First-principles data

wurtzite AlN with silicon substituted on 6.25% of cation sites and a compensating cation-vacancy concentration of 2.08% of cation sites ((0001) film at +2% biaxial strain, one quasi-random Al44Si3N48 cell) was studied in PBEsol (remark: not checked against measurements), where its longitudinal acoustic velocity along c (open circuit) equals 10.22 km/s.
Within r2SCAN+rVV10, wurtzite AlN co-doped with Ca (16.7% of cation sites) and Zr (16.7% of cation sites) ((0001) film at 0% biaxial strain, one quasi-random Al32Ca8Zr8N48 cell) (remark: not checked against measurements) is found to have a longitudinal acoustic velocity along c (open circuit) of 8.20 km/s.
Within r2SCAN+rVV10, wurtzite AlN co-doped with Zn (16.7% of cation sites) and Hf (16.7% of cation sites) ((0001) film at -3% biaxial strain, one quasi-random Al32Zn8Hf8N48 cell) (remark: not checked against measurements) is found to have a longitudinal acoustic velocity along c (open circuit) of 8.03 km/s.
wurtzite AlN with Sc on 25% of the cation sites (stress-free, one quasi-random Al36Sc12N48 cell) was studied in LDA, where its longitudinal acoustic velocity along c (open circuit) equals 9.11 km/s.
Within PBEsol, wurtzite Al0.75Sc0.25N with Zr on 6.25% of the cation sites and compensating vacancies on 2.08% of the cation sites (stress-free, one quasi-random Al32Sc12Zr3N48 cell) is found to have a longitudinal acoustic velocity along c (open circuit) of 8.42 km/s.
Within HSE06, wurtzite AlN co-doped with Ga (12.5% of cation sites) and Lu (12.5% of cation sites) (stress-free, one quasi-random Al36Ga6Lu6N48 cell) is found to have a longitudinal acoustic velocity along c (open circuit) of 8.38 km/s.